Computed values

- Mo2V3(11-20) slab (R-3m), 6.3 Å film: r2SCAN+SOC E_surf 2.98 J/m2
- KSe2V(11-20) slab (P63/mmc), 8.7 Å film: optPBE-vdW (remark: doubtful: it includes the strain energy of another functional's geometry) E_surf 0.55 J/m2
- Sb4Te3(11-20) slab (R-3m), 10.8 Å film: HSE06 hybrid DFT (remark: doubtful: it includes the strain energy of another functional's geometry) E_surf 0.43 J/m2
- Cu4Al (P-3m1), (10-10) surface, 9.1 Å film: MACE-MPA-0 (machine-learned potential) E_surf 1.04 J/m2
- TeZr3(110) slab (P4/mmm), 10.5 Å film: SevenNet-0 (machine-learned potential) E_surf 0.93 J/m2
- LaPt2Zn2 (I4/mmm), (100) surface, 8.0 Å film: r2SCAN+SOC (remark: doubtful: it includes the strain energy of another functional's geometry) E_surf 1.30 J/m2
- IrGaAl4 (I41/amd), (010) surface, 8.4 Å film: OFR2 (remark: doubtful: it includes the strain energy of another functional's geometry) E_surf 1.42 J/m2
- BiGeLiTe3(11-20) slab (P3m1), 6.4 Å film: r2SCAN meta-GGA E_surf 0.39 J/m2
- Hf3Mg5(110) slab (P4/mmm), 6.6 Å film: MS0 (remark: doubtful: it includes the strain energy of another functional's geometry) E_surf 1.22 J/m2
- AsGa2Ti6(10-10) slab (P-62m), 18.1 Å film: rMS-RPBEl (remark: doubtful: it includes the strain energy of another functional's geometry) E_surf 2.17 J/m2
- anatase-type O2Zr(110) slab (I41/amd), 4.2 Å film: r2SCAN meta-GGA E_surf 1.90 J/m2 [measured: O2Zr (monoclinic, P21/c): mean surface energy 3.4 J/m² (surface enthalpy, anhydrous surface, averaged over facets, calorimetry on nanoparticles)]
- IrNi(001) slab (I41/amd), 7.5 Å film: r2SCAN+rVV10 (remark: doubtful: it includes the strain energy of another functional's geometry) E_surf 3.51 J/m2